DFT results

1. BaNi3 (R-3m), +1% uniaxial strain along [0001]: r²SCAN+rVV10 density of states N(E) averaged over approximately EF ± 0.2 eV 0.808 states/eV per atom, average vF 3.175 10⁵ m/s, energy difference ΔE with respect to the unstrained lattice 0.785 meV per atom, σ (uniaxial, tension positive) 1.295 GPa
2. GaTi3 (Cmcm, orthorhombic), on the lattice of Ti3Si: AM05 (remark: doubtful: the average over energy may be far from the value at the Fermi level itself, and can even change the other way) density of states N(E) averaged over approximately EF ± 0.2 eV 0.919 states/eV per atom
3. NiRhY (Imma, orthorhombic): r²SCAN+rVV10 density of states N(E) averaged over approximately EF ± 0.2 eV 0.839 states/eV per atom
4. Co5Nb (F-43m, cubic), at 6 GPa: HSE (remark: doubtful: the run may have ended in a false, metastable or unconverged electronic or spin state) density of states N(E) averaged over approximately EF ± 0.2 eV 0.548 states/eV per atom, DOS spin polarization near EF -45.42 %
5. In2Ag2MgSr (P-3m1, trigonal), +3% shear strain between [1-100] and [0001]: r²SCAN+SOC density of states N(E) averaged over approximately EF ± 0.2 eV 0.394 states/eV per atom, energy difference ΔE with respect to the unstrained lattice 1.168 meV per atom, shearing stress 0.515 GPa
6. Ta2Hf2CN3 (Cmmm, orthorhombic), on the lattice of Hf2Zr2CN3: r²SCAN+SOC density of states N(E) averaged over approximately EF ± 0.2 eV 0.283 states/eV per atom
7. CuLaTe (P4/nmm, tetragonal): TASK density of states N(E) averaged over approximately EF ± 0.2 eV 0.096 states/eV per atom
8. Pd3ZrSi2 (P6/mmm, hexagonal): GGA-PBEsol density of states N(E) averaged over approximately EF ± 0.2 eV 1.009 states/eV per atom, GH 50.68 GPa, modulus of elasticity (Hill average) 138.8 GPa, second-order elastic constant C11 215.9 GPa, second-order elastic constant C12 133.8 GPa, second-order elastic constant C13 157.6 GPa
9. Si (Cmcm, orthorhombic): LDA density of states N(E) averaged over approximately EF ± 0.2 eV 0.392 states/eV per atom, average vF 14.51 10⁵ m/s
10. GeSe2 (P6_3mc, hexagonal), -4.5% biaxial strain in the (0001) plane: LDA density of states N(E) averaged over approximately EF ± 0.2 eV 0.322 states/eV per atom, energy difference ΔE with respect to the unstrained lattice 32.60 meV per atom, mean in-plane stress σ∥ (positive = tensile) -6.199 GPa
11. ordered InP0.5Sb0.5 (C2/m, monoclinic): LDA density of states N(E) averaged over approximately EF ± 0.2 eV 0.486 states/eV per atom, average vF 7.787 10⁵ m/s
12. NbNi2Ag (P4/mmm): GGA-PBEsol density of states N(E) averaged over approximately EF ± 0.2 eV 0.784 states/eV per atom, average vF 3.740 10⁵ m/s, GH 50.23 GPa, modulus of elasticity (Hill average) 137.7 GPa, second-order elastic constant C11 238.8 GPa, second-order elastic constant C12 131.1 GPa